First-principles data

With SevenNet-0 (machine-learned potential), we obtain for ordered Al2Zr0.5Ti0.5O5 [Amm2, orthorhombic] (remark: doubtful: the cell and its end members may not have kept one structure) a ΔH_mix relative to Al2TiO5 (Cmcm) and Al2ZrO5 (Cmcm) of 3.532 meV per atom.